Task: estimate the r2SCAN+rVV10//rev-vdW-DF2 result for the reaction Ru(cod)(CO)3(g) + 22 O3(g) → Ru(s) + 8 CO2(g) + 3 CO(g) + 22 O2(g) + 6 H2O(g) (cod: 1,5-cyclooctadiene) (remark: this method missed its lab check, putting depositions too far uphill).
Answer: reaction energy without zero-point or thermal corrections -82.20 eV, ΔG at 200 °C with each gas at 1 bar -93.31 eV, ΔG at 300 °C with each gas at 1 bar -95.65 eV and ΔG at 400 °C with each gas at 1 bar -97.95 eV

Q: What does RPBE//rev-vdW-DF2 give for the reaction 2 Co(acac)2(g) + 9 Al(N(CH3)2)3(g) → Co2Al9(s) + 4 CH3CHCH2(g) + 19 CH3NCH2(g) + 4 C2H4(g) + 8 HCN(g) + 8 CO(g) + 47/2 H2(g) (acac: acetylacetonate) (remark: this method missed its lab check, putting depositions too far uphill)?
A: The reaction energy without zero-point or thermal corrections is 44.64 eV, the ΔG at 200 °C with each gas at 1 bar is -2.74 eV, the ΔG at 300 °C with each gas at 1 bar is -10.95 eV and the ΔG at 400 °C with each gas at 1 bar is -19.20 eV.

Q: What does RPBE//rev-vdW-DF2 give for Mo(C$_6$H$_6$)$_2$(g) + 9 CH$_3$OH(g) → Mo(s) + 9 CO(g) + 12 CH$_4$(g) (remark: this method missed its lab check, putting depositions too far uphill)?
A: The reaction energy without zero-point or thermal corrections is -2.98 eV, the ΔG at 200 °C with each gas at 1 bar is -11.66 eV, the ΔG at 300 °C with each gas at 1 bar is -13.21 eV and the ΔG at 400 °C with each gas at 1 bar is -14.75 eV.

Task: estimate the RPBE//rev-vdW-DF2 result for the reaction Ir(C2H4)2Cp(g) + 18 H2O(g) → Ir(s) + 9 CO2(g) + 49/2 H2(g) (remark: this method missed its lab check, putting depositions too far uphill).
Answer: reaction energy without zero-point or thermal corrections 6.48 eV, ΔG at 200 °C with each gas at 1 bar -5.07 eV, ΔG at 300 °C with each gas at 1 bar -6.58 eV and ΔG at 400 °C with each gas at 1 bar -8.17 eV